{"compound": "a single Co adatom at an A step (with a square microfacet) of Pt(111)", "method": "transition-state theory on PBEsol", "remark": "the same calculation in r2SCAN+rVV10 missed its lab check on barriers", "rate per path of hopping along the step's foot (25 °C) [s⁻¹]": 0.030, "rate per path of hopping along the step's foot (100 °C) [s⁻¹]": 23, "rate per path of hopping along the step's foot (250 °C) [s⁻¹]": 44000, "rate per path of hopping along the step's foot (400 °C) [s⁻¹]": 2.9e+06}
{"compound": "C2H2* dissociation to CHC* + H* on the CoSi2(110) surface exposing both Co and Si", "method": "optB88-vdW//rev-vdW-DF2", "remark": "not checked against measurements", "reaction energy (each species adsorbed separately) [eV]": 1.03}
{"compound": "short-circuited capacitor of tetragonal P4mm KNbO3(001) with TiN(001) electrodes", "system": "17 cation planes thick, ending in KO, rock-salt TiN strained to fit the film, started as one domain, polarity named as it started", "method": "LDA on r2SCAN+rVV10 geometries", "remark": "the same calculation in HSE06 missed its lab check; the electrode is strained by up to 6.0%; the film split into two opposed domains, so its polarization and field are only means; carriers spilled into the film in r2SCAN+rVV10, so barriers and fields reflect a pinned band edge, not the interface; rough, as the potential in the film isn't linear", "electron barrier (interface that the polarization points away from) [eV]": -0.52, "electron barrier (interface that the polarization points toward) [eV]": -0.51, "hole barrier (interface that the polarization points away from) [eV]": 2.01, "hole barrier (interface that the polarization points toward) [eV]": 1.99}
{"compound": "bare Ru(0001)", "system": "band of the C-O stretch of CO bonded to Ru (one mode per cell) at the reacting site after the step Ni(CO)4 → Ni(CO)3* + CO*, 1.0 nm² cell", "method": "GGA-PBEsol", "remark": "not checked against measurements; the product may have lower forms", "infrared intensity (per cell, field normal to the surface) [km/mol]": 86}
{"compound": "amorphous Ga-Zn-O with Ga:Zn = 1:1", "system": "O atom (bonded to 1 Ga and 2 Zn; 3.33 Å from the defect) at an O vacancy holding one H (charge -1; as H on metal; the missing O was bonded to 2 Ga and 1 Zn; nearest metals Ga at 1.4 Å, Ga at 2.0 Å, Zn at 2.0 Å, Ga at 3.3 Å and Ga at 3.5 Å)", "method": "r2SCAN meta-GGA", "remark": "not checked against measurements; a learned potential made the glass; metals trap two of the electrons; includes a lasting rearrangement of the glass; without the cell's charged background, about 0.2 eV higher per unit of positive charge; with the core hole its sign may differ", "initial-state O 1s binding-energy shift (relative to its element's mean in the defect-free film) [eV]": -0.30, "initial-state O 1s binding-energy shift (relative to the same atom without the defect) [eV]": -0.17}
{"compound": "A-type La2O3", "system": "antimony substitutional on lanthanum, net spin 1 μB at charge -1 and 0 μB at charge -2, in a metastable form at charge -1", "method": "HISS", "remark": "one charge is never the lowest (negative U); such values missed their lab check", "relaxation energy (charge -1, from the geometry of charge -2) [eV]": 1.04, "Huang Rhys factor (charge -1, from the geometry of charge -2)": 40, "effective phonon energy (charge -1, along the -1/-2 configuration coordinate) [meV]": 21, "relaxation energy (charge -2, from the geometry of charge -1) [eV]": 1.16, "Huang Rhys factor (charge -2, from the geometry of charge -1)": 41, "effective phonon energy (charge -2, along the -1/-2 configuration coordinate) [meV]": 24}
{"compound": "Si(100)-(2×1), with one Br on each dimer atom", "system": "etch step (*Si)2(*SiBr)SiBr + H(g) → (*Si)(*SiBr)SiHBr + *Si• (H• breaking the Si-Si back bond), 1.18 nm² cell", "method": "transition-state theory on HSE06-D3(BJ)//r2SCAN+rVV10 with a CCSD(T) cluster correction", "remark": "this method missed its lab check on barriers; semilocal DFT tends to lower or remove radicals' barriers; the saddle may be that of another motion", "log10 of the rate of crossing the barrier in s⁻¹ (from the gas at 1 Torr, per free site, 25 °C)": 4.1, "log10 of the rate of crossing the barrier in s⁻¹ (from the gas at 1 Torr, per free site, 250 °C)": 4.6, "log10 of the rate of crossing the barrier in s⁻¹ (from the gas at 1 Torr, per free site, 600 °C)": 4.9}
{"compound": "gas-phase dissociative ionization e⁻ + P(NMe2)3 → P(NMe2)2 + NMe2⁺ (rearranged) + 2 e⁻", "method": "CCSD(T)//ωB97X-D3(BJ)", "remark": "not checked against measurements", "thermochemical threshold energy at 0 K [eV]": 8.75}